Simulation summary

1. SrMnAsF (No. 129): r²SCAN average Bader charge of Sr 1.61 e, average Bader charge of Mn 0.76 e, average Bader charge of As -1.50 e, average Bader charge of F -0.87 e
2. Ca3Ir3Ge8 (No. 12): r²SCAN unscreened free-carrier plasma energy ħω_p 2.61 eV, minimum principal-axis bare plasma energy ħω_p,min 2.28 eV, energy of the lowest plasmon mode 17.09 eV, localised surface plasmon Q factor (−ε_1/ε_2) for 633 nm light 0.03, solar absorptance of an opaque sample 41 %, visible light transmittance of a 10 nm film 23 %
3. C24H12F8I2N6O2 (No. 2): r²SCAN+rVV10 calculated electronic band gap 1.88 eV
4. Ba4SrU3O12 (No. 5): r²SCAN+U electron DOS effective mass 2.5 m_e, effective density of states in the conduction band at 300 K 1e+20 cm^-3, energy of the next same-spin conduction band above the lowest conduction band 0.18 eV, energy of the opposite-spin conduction band minimum above the CBM 0.42 eV, valence-band density-of-states effective mass 10 m_e, effective density of states at the valence band edge at 300 K 8.4e+20 cm^-3
5. Mg2ZrO4 (C2/m): r²SCAN shifted to the HSE06 gap refractive index n at 24° from [100] (λ = 589 nm) 1.73, refractive index (589 nm, 40° from c) 1.84, b-axis refractive index at 589 nm 1.85
6. SrPdAgGe2 (No. 119): r²SCAN colour parameter L* 73, CIELAB red-green coordinate a* 8, CIELAB b* 8, CIE 1976 a,b chroma 11
7. Co3Pt4Cu (No. 123): r²SCAN d ln μ/d ln V of the magnetic moment μ 0.22, K 227 GPa
8. Ni2Pd4As3 (No. 38): r²SCAN (ρλ)_max (worst transport axis) 14.3 ×10⁻¹⁶ Ω m²